crystal, symmetry, case, theory, remark, result, experiment
amorphous SiO2 with 4.1 OH per nm², -, "band of the Si-O stretch of OH bonded to Si (mixed with the motion of the slab's own bonds; bend of OH bonded to Si; the lower in wavenumber of 2 such; 3 modes per cell) at the reacting site after the step O-H* + HfCl4 → O-HfCl3* + HCl, 1.5 nm² cell", DFT (PBEsol), "one small patch, and a learned potential made the glass; the product may have lower forms", bond length averaged over the stretching bonds 1.614 Å, -
amorphous InGaZnO4 (cooled at 3 K/ps), -, "O atom (bonded to 2 Ga and 2 Zn; 3.33 Å from the defect) at an O vacancy holding one H (charge -1; as H on metal; the missing O was bonded to 1 In and 2 Ga; nearest metals Ga at 1.6 Å, In at 1.6 Å, Ga at 2.2 Å, In at 3.1 Å and Ga at 3.6 Å)", r2SCAN meta-GGA, "such values missed their lab check; a learned potential made the glass; metals trap two of the electrons, and in HSE06 such forms are almost never as stable as charge +1", nuclear quadrupole coupling constant C_Q of ¹⁷O -1.85 MHz; EFG asymmetry parameter η 0.54, -
Co2HfSi2, #139, r2SCAN-relaxed structure, HSE06 hybrid DFT, -, G/A (ballistic) across (001) 0.711 ×10¹⁵ S/m²; G/A (ballistic) across (100) 0.466 ×10¹⁵ S/m²; G/A (ballistic) across (110) 0.440 ×10¹⁵ S/m²; G/A (ballistic) across (101) 0.499 ×10¹⁵ S/m²; G/A (ballistic) across (111) 0.473 ×10¹⁵ S/m², -
germanium oxide, #141, -, HSE06 on r2SCAN+rVV10 geometries, -, calculated bandgap energy 4.53 eV, "GeO2 (amorphous): optical gap = 5.6 eV (absorption edge, fused glass)"
interstitial H2 molecule in 1:3:2 amorphous In-Ga-Zn oxide (ratio In:Ga:Zn), -, "averaged over sites adjacent to voids, E_F at the CBM, relative to H2 gas", HISS, a learned potential made the glass; not checked against measurements, "E_f(intact H2, q = 0) 0.18 eV", -
β-Si3N4(0001) with 6.0 OH/nm² and 6.0 NH/nm², -, "reaction O-H* + Ru(cymene)(chd) → O-Ru(chd)(cymene·H)* (Ru(cymene)(chd) = (1,3-cyclohexadiene)(p-cymene)ruthenium), 1.50 nm² supercell, gas pressure 10 Pa", transition-state theory on ωB97M-V//r2SCAN+rVV10, "r2SCAN+rVV10 missed its lab check on sticking probabilities; a lower path may exist; the product can fall back, so it assumes a further step that takes 1 s; the saddle may be that of another motion; the slab has a lower form; with estimated vibrations", "common logarithm of the net per-site reaction rate in s⁻¹ at 150 °C, competition from other reactions ignored -16.5; common logarithm of the net per-site reaction rate in s⁻¹ at 250 °C, competition from other reactions ignored -16.5; common logarithm of the net per-site reaction rate in s⁻¹ at 350 °C, competition from other reactions ignored -16.5; common logarithm of the net per-site reaction rate in s⁻¹ at 450 °C, competition from other reactions ignored -16.5", -
ruthenium metal, #194, "foreign In atom on the (0001) crystal face, non-reconstructed (01-19) stepped surface, terraces of average width 10.5 Å bounded alternately by A and B steps, for the densely packed B step with triangular microfacets, In line density 1/(8.1 Å) along the step", RPBE on rescaled PBEsol geometries, not checked against measurements, "step binding energy (most stable step site vs. most stable terrace site, positive if the step is favored) 0.22 eV; step energy change Δβ per unit length (In moved from terrace to step) -27 meV/Å; log10 of the step-to-terrace site occupancy ratio (most stable site of each, dilute Boltzmann estimate at 25 °C) 3.7; log10 of the step-to-terrace site occupancy ratio (most stable site of each, dilute Boltzmann estimate at 200 °C) 2.4; log10 of the step-to-terrace site occupancy ratio (most stable site of each, dilute Boltzmann estimate at 400 °C) 1.7", -
CH3CO* → CH3C* + O* on Mo(110), -, -, rev-vdW-DF2, not checked against measurements, reaction energy for separately adsorbed reactants and products -1.66 eV, -
HZO, #7, "aluminum–nitrogen defect pair (Al_Zr–N_O), ordered alloy, lowest-energy configuration for each charge state", HSE06 hybrid DFT, not checked against measurements, "charge-state -1 relaxation volume, Fermi level pinned to the valence band edge -1.0 Å³; relaxation volume in charge state -1 with the Fermi level at the conduction band minimum -2.8 Å³", -
rearranged bare monoclinic HfO2(001) after adsorption of 11.4 HF/nm², -, "reaction HF(g) → HF(surface, split or whole), surface unit cell of 1.05 nm²", rev-vdW-DF2//r2SCAN+rVV10, "not checked against measurements; a rebuilt layer, which a real surface needn't reach", average reaction energy from zero to this coverage -1.58 eV; average reaction energy from 8.5 per nm² to this coverage -1.11 eV, -
the gas-phase dissociative ionization e⁻ + WCl5 → WCl4 + Cl⁺ + 2 e⁻, -, -, ωB97M-V//ωB97X-D3(BJ), not checked against measurements, "E_th (thermochemical, 0 K) 15.63 eV", -
iridium, #225, "suspended 0.65 nm diameter [100]-oriented nanowire, periodic cell of 9 atoms, current parallel to the wire, at 300 K", RPBE on rescaled r2SCAN geometries, "not checked against measurements; functionals differ widely on its moments; its moments gain little, and may vanish with more k-points", ballistic-limit conductance (chemical potential shift Δμ = -0.2 eV) 5.43 G₀; ballistic-limit conductance (chemical potential shift Δμ = -0.1 eV) 5.09 G₀; ballistic-limit conductance (chemical potential shift Δμ = +0.1 eV) 4.60 G₀; ballistic-limit conductance (chemical potential shift Δμ = +0.2 eV) 6.62 G₀, -
solid compound Ga(CH5N)H3 (CH5N denotes the species with SMILES CN), -, 4 formula units per primitive cell of the C2/c molecular crystal, r2SCAN-D4//rev-vdW-DF2, the same calculation in rev-vdW-DF2 missed its lab check on differences between like compounds, "static energy of sublimation ΔE_sub, phonons and molecular vibrations excluded 79.5 kJ/mol; solid-to-gas enthalpy change at 298 K 74.3 kJ/mol; D4 contribution to ΔE_sub (static) 23.6 kJ/mol", -
gaseous Al(CH3)2Cl, -, -, PBE0-D3(BJ), -, "dipole moment μ 2.12 D; HOMO energy -7.92 eV; calculated HOMO/LUMO gap, ΔE(H-L) 7.22 eV; vibrational zero-point energy 189.8 kJ/mol; S° at 298 K 357 J/(mol K)", -
3-atom Mo cluster on bare C54-TiSi2(001), -, most favorable lying-down configuration, r2SCAN+rVV10, "the thin slab distorts; the surface is metastable, as it has a lower form", minimum Mo–Mo distance within the cluster 2.50 Å; nearest-neighbour distance to surface Si 2.49 Å; cluster net charge from Bader analysis -0.24 e; sum of the Hirshfeld spin moments of the cluster atoms 0.1 μ_B; cluster adhesion energy referenced to the unrelaxed gas-phase cluster in its supported shape (positive means bound) 10.09 eV, -
non-crystalline SiO2 layer over a non-crystalline InGaZnO4 underlayer, -, Si atom (bonded to 3 O at 1.59 to 1.62 Å and 1 Cl at 2.14 Å; bonded to the added Cl; 0.3 Å into the amorphous SiO2 from the interface) at an O vacancy with added Cl (charge +1; 0.6 Å into the amorphous InGaZnO4 from the interface) in a stack, r2SCAN ΔSCF on HSE06 geometries, atoms' shifts narrowly missed their lab check; one small model of the interface; includes a wider rearrangement of the stack; the frozen core made Si's shifts 12% too large in test molecules, Si 2p chemical shift from the average binding energy in the bulk-like region of the amorphous SiO2 in the absence of the defect 0.06 eV, -
helium–lutetium neutral-atom pair in isolation, -, "lowest electronic state found, unrestricted calculation", scalar-relativistic r2SCAN, "spin-contaminated, so the true ground state's may differ", difference between the numbers of majority- and minority-spin electrons at 0.1 Å 3; difference between the numbers of majority- and minority-spin electrons at 0.125 Å 3; difference between the numbers of majority- and minority-spin electrons at 0.15 Å 3; difference between the numbers of majority- and minority-spin electrons at 0.2 Å 3, -
amorphous Al2O3 with 7.2 F per nm², -, "reaction HfCl4 → HfCl3* + Cl*, 1.11 nm² cell", r2SCAN+rVV10, an unconfirmed saddle; one patch of a glass that a learned potential made; the slab has a lower form, Hf–F separation at the saddle point for the bond that forms 2.26 Å; Cl–Al separation at the saddle point for the bond that forms 2.27 Å; d_TS(Hf–Cl) of the bond cleaved in the reaction 3.19 Å; minimum possible magnitude of the transition state's imaginary frequency 56 cm⁻¹, -
the reaction Mo(HN(CH3)2)(N(CH3)2)2N* → Mo(N(CH3)2)2N* + HN(CH3)2* on Mo/N-terminated β-Mo2N(001), -, -, harmonic transition-state theory on RPBE//rev-vdW-DF2, "only an estimate, as no saddle converged", "200 °C forward rate constant, log10(k/s⁻¹) 3.8; 300 °C forward rate constant, log10(k/s⁻¹) 5.7; 400 °C forward rate constant, log10(k/s⁻¹) 7.0; log10 k_b (s⁻¹ per site, unit coverages) at 300 °C 2.3", -
POF3 → POF2 + F (gas phase), -, -, PBE0-D3(BJ)//ωB97X-D3(BJ), not checked against measurements, BDE at 0 K 5.84 eV, -
organosilicate glass (SiCOH) with one methyl group to three Si (modelled as Si30C10O55H30), -, "one triplet O2 molecule, at one cell's bottleneck, centred 1.77 Å from the nearest atom of the undisturbed glass, closest contact O to H 2.37 Å, at the transition state", r2SCAN+rVV10, the glass is a bond-switching model; the search can miss sites where the gas takes an electron or reacts, sum of the net Bader charges of the molecule's atoms -0.03 e; spin population on the molecule normalised to that of the free molecule 0.99; molecular bond length 1.223 Å; maximum displacement d_max of any glass atom 1.04 Å; strain energy of the glass network 0.22 eV, -
cubic cerium(IV) oxide, -, substitutional yttrium impurity at the cerium site (Y_Ce), HSE06 hybrid DFT, r2SCAN misplaces the host's 4f levels; the host's gap may be too narrow; not checked against measurements, (+3/+2) defect level above the top of the valence band 0.37 eV; (+3/+2) defect level below the bottom of the conduction band 3.26 eV; (+2/+1) defect level above the top of the valence band 1.05 eV; (+2/+1) defect level below the bottom of the conduction band 2.58 eV; (+1/-1) defect level above the top of the valence band 1.17 eV; (+1/-1) defect level below the bottom of the conduction band 2.46 eV, -
CaGaSn, #194, r2SCAN-relaxed structure, r2SCAN + Boltzmann transport with a constant mean free path, not checked against measurements, "transverse Lorentz-force magnetoresistance Δρ/ρ (mean over three axes, B × MFP = 100 T nm) 1.3 %; transverse Lorentz-force magnetoresistance Δρ/ρ (mean over three axes, B × MFP = 1000 T nm) 79 %; orbital contribution to the longitudinal magnetoresistance at Bλ = 100 T nm, averaged over x, y and z 0.23 %; orbital contribution to the longitudinal magnetoresistance at Bλ = 1000 T nm, averaged over x, y and z 4.1 %", -
aqueous half-reaction [Fe(H2O)6]³⁺ + e⁻ ⇌ [Fe(H2O)6]²⁺, -, -, PBE0-D3(BJ)/SMD//B3LYP-D4 with no outer waters and a literature proton hydration energy, the same calculation in ωB97M-V/SMD missed its lab check; the method's mean absolute error on like measurements is 0.38 V, standard reduction potential E° versus the standard hydrogen electrode 1.67 V, -
rutile MgF2, P42/mnm, "B on Mg's site, with the pure elements as reservoirs", HSE06 hybrid DFT, not checked against measurements, formation energy ΔE_f with the Fermi level at the center of the bandgap 4.86 eV; stable charge state q at midgap E_F 1 e; ΔE_f(q = +1) with the Fermi energy at the VBM 0.12 eV; ΔE_f(q = 0) with the Fermi energy at the VBM 7.82 eV; ΔE_f(q = -1) with the Fermi energy at the VBM 15.98 eV, -
"V_O near the interface of SiO2 on Si0.75Ge0.25(001), Si0.75Ge0.25 lattice-matched in plane to Si", -, "2.0 Å into the amorphous SiO2 from interface 1, total charge 0, reaction: Si-Si + H2 → Si-H + H-Si", r2SCAN+rVV10, one path at one site in one model; may include a change elsewhere in the stack; not checked against measurements, "apparent reaction barrier measured from the isolated neutral site and gaseous H2 1.92 eV; FS energy referenced to the separated reactants, neutral site and gas-phase H2 -0.40 eV", -
a single Ru adatom on Cu(111) with Mo in a quarter of its top layer, -, -, DFT (PBEsol), "the same calculation in r2SCAN+rVV10 missed its lab check on metal adatoms; the added element's arrangement is assumed; one such structure, met by chance", free-atom-referenced adsorption energy once the atom has entered or restructured the surface -6.822 eV, -
gaseous OsS2, -, name: osmium disulfide, r2SCAN-D4//ωB97X-D3(BJ), not checked against measurements, first vertical ionization energy 8.65 eV; adiabatic ionization energy 8.60 eV; EA_vert 2.46 eV; adiabatic electron affinity 2.74 eV, -
dissociation of adsorbed HCN into adsorbed CH and an adsorbed N atom on Al-terminated γ-TiAl(110), -, -, optB88-vdW//rev-vdW-DF2, not checked against measurements, reaction energy for separately adsorbed reactants and products -1.29 eV, -
"amorphous multicomponent oxide with In, Ga and Zn cations in a mole ratio of 2:3:1", -, "O atom (bonded to 3 Ga and 1 Zn; 3.24 Å from the defect) at interstitial H (charge +1; as a hydroxyl; nearest metals Ga at 2.4 Å, In at 2.4 Å, Zn at 2.5 Å, Ga at 2.6 Å and Ga at 2.9 Å)", r2SCAN meta-GGA, such values missed their lab check; a learned potential made the glass, nuclear quadrupole coupling constant C_Q of ¹⁷O 2.39 MHz; EFG asymmetry parameter η 0.76, -
reaction Al(CH3CH(CH2)CH3)2(Cp)* → Al(CH3CH(CH2)CH3)2* + (Cp)* on Al-terminated Al3Ti(110), -, -, harmonic transition-state theory on RPBE//rev-vdW-DF2, "the reactant is unbound in this method, so this means little", "200 °C forward rate constant, log10(k/s⁻¹) 5.8; 300 °C forward rate constant, log10(k/s⁻¹) 7.0; 400 °C forward rate constant, log10(k/s⁻¹) 7.8", -
Si–F bond cleavage in Si(OH)3-F by OH⁻ in aqueous solution, -, "associative attack at 1 molar etchant, with 3 more water molecules included explicitly", ωB97M-V/SMD//B3LYP-D4, this method missed its lab check; the change with temperature is unreliable, Gibbs free energy barrier at 80 °C (largest rise from the reactants or any preceding minimum) 49.5 kJ/mol; log10 of the reaction rate per bond in 1/s from the Eyring equation at 80 °C with 1 M etchant 5.5, -